Calculated properties

DFT-PBEsol predicts that ordered ScGa0.5Al0.5O3 in P-6m2, no. 187 has a hole effective mass mh* harmonically averaged over directions of 1.119 m_e.
DFT-PBE gives La2TiFeO6 in Amm2 (remark: doubtful) a hole effective mass mh* harmonically averaged over directions of 4.569 m_e.